## Ga2NSb (P3m1), +4.5% shear strain between [1-100] and [0001]
r2SCAN results
remark: doubtful: it relaxed to a cell whose proportions differ from the given one's by over 8%
energy relative to the unstrained cell: 2.897 meV/atom
shear stress: 1.119 GPa

## intermetallic W3Co2Al3 (P-62m), +2.4% biaxial strain in the (11-20) plane
EAM (force field) results
remark: doubtful: the cells may differ in a second way, such as a distortion that only some of them made, so their differences needn't come from the stated change
energy relative to the unstrained cell: -70.70 meV/atom
mean in-plane stress, positive in tension: 4.602 GPa

## intermetallic FeCoPt5 (R3m), +1.5% uniaxial strain along [0001]
EAM (force field) results
energy relative to the unstrained cell: 2.165 meV/atom
uniaxial stress, positive in tension: 3.339 GPa

## PtCuF4 (Immm), -1.5% uniaxial strain along [100]
PET-OMat-S (machine-learned potential) results
energy relative to the unstrained cell: 0.532 meV/atom
uniaxial stress, positive in tension: -0.818 GPa

## Cu2ZnSnSe2Te2 (C2), +2.25% uniaxial strain along [001], other dimensions held
r2SCAN results
energy relative to the unstrained cell: 2.966 meV/atom
uniaxial stress, positive in tension: 1.719 GPa

## BeCu2PbSe4 (beryllium copper lead selenide) (Ama2), +4.5% shear strain between [010] and [001]
SevenNet-l3i5 (machine-learned potential) results
energy relative to the unstrained cell: 2.346 meV/atom
shear stress: 0.723 GPa

## CaNb2S6 (calcium niobium sulfide) (C2/m), -3% uniaxial strain along [100], other dimensions held
PET-OMat-S (machine-learned potential) results
energy relative to the unstrained cell: 5.217 meV/atom
uniaxial stress, positive in tension: -2.143 GPa

## ordered Mg1.5Zn0.5Au (Cmmm), -3% uniaxial strain along [010]
SevenNet-l3i5 (machine-learned potential) results
energy relative to the unstrained cell: 1.905 meV/atom
uniaxial stress, positive in tension: -1.177 GPa

## Nb5Se4 (niobium selenide) (I4/m), +0.75% shear strain between [001] and [100]
PET-OMat-S (machine-learned potential) results
energy relative to the unstrained cell: 0.219 meV/atom
shear stress: 0.482 GPa

## SrSc2S3O (Cmc21), +2.25% biaxial strain in the (001) plane, other dimensions held
r2SCAN results
energy relative to the unstrained cell: 8.221 meV/atom
mean in-plane stress, positive in tension: 2.830 GPa

## InGa7Se7S (P3m1), +3% biaxial strain in the (0001) plane, other dimensions held
rev-vdW-DF2 results
energy relative to the unstrained cell: 13.68 meV/atom
mean in-plane stress, positive in tension: 2.850 GPa

## AlGa3O6 (R3), +1% biaxial strain in the (0001) plane
GFN1-xTB (tight binding) results
energy relative to the unstrained cell: 1.947 meV/atom
mean in-plane stress, positive in tension: 2.949 GPa

## zinc-blende SiGe (F-43m), -3.6% uniaxial strain along [001], other dimensions held
PBEsol results
energy relative to the unstrained cell: 12.17 meV/atom
uniaxial stress, positive in tension: -5.115 GPa

## intermetallic Ta7Mo (I4/mmm), +1.5% biaxial strain in the (001) plane
PET-OMat-S (machine-learned potential) results
energy relative to the unstrained cell: 4.221 meV/atom
mean in-plane stress, positive in tension: 2.529 GPa

## TaNb2VN4 (tantalum niobium vanadium nitride) (Pmm2), +2% biaxial strain in the (001) plane
r2SCAN+rVV10 results
energy relative to the unstrained cell: 18.79 meV/atom
mean in-plane stress, positive in tension: 14.41 GPa

## Ca3SiO (Imma), -4.5% biaxial strain in the (010) plane
MACE-MPA-0 (machine-learned potential) results
energy relative to the unstrained cell: 36.44 meV/atom
mean in-plane stress, positive in tension: -6.514 GPa